{"formula": "ferroelectric Pca2_1 Hf0.5Zr0.5O2(001) film sandwiched between W(110) electrodes under short-circuit conditions", "case": "8 cation planes thick, ordered alloy, bcc W strained to fit the film, abrupt single-domain model, polarization counted from cubic fluorite, with 1/6 O removed for each outermost cation at its top interface, polarized away from the top interface, at the interface that the polarization points toward", "xc": "r2SCAN+rVV10", "remark": "not checked against measurements", "areal density of contacts from the film's Hf to the electrode's W [per nm²]": 15.1, "shortest length of contacts from the film's Hf to the electrode's W [Å]": 2.84, "mean length of contacts from the film's Hf to the electrode's W [Å]": 3.30}